## W2MoGe3Si3 in I4mm, +2% biaxial strain in the (001) plane
revTPSS results
volume per atom: 14.5 Å^3/atom

## PbGeBiAs in R3m, (10-10) plane strained biaxially by -1.5%
DFT-LDA results
volume per atom: 26.6 Å^3/atom

## L10 AuAg in P4/mmm, +2% [100] uniaxial strain
DFT (PBE) results
volume per atom: 18.0 Å^3/atom

## ordered Ge0.25Si0.75O2 in P3
SevenNet-0+D3(BJ) (machine-learned potential) results
volume per atom: 16.1 Å^3/atom